Calculated properties

crystal & system & method & remark & theoretical thin-slab band gap including surface states after the reaction step and removal of any gaseous product [eV] & highest occupied eigenvalue of the reacted slab, referenced to the vacuum level, with no gas-phase products present [eV] & slab LUMO energy vs. vacuum after reaction, with any gas-phase product removed [eV] \\
\hline
Ge(111) surface with each topmost Ge atom bonded to one H atom & etch step (*Ge)GeCl3 → *GeCl + GeCl2(g) (GeCl2 leaving; once the site has reacted with 2 HCl), 1.25 nm² surface cell & HSE06-D3(BJ)//r2SCAN+rVV10 & its k-points omit Γ, so the gap may be too wide; may include the relief of strain in an etched pit & 1.89 & -5.14 & -3.25 \\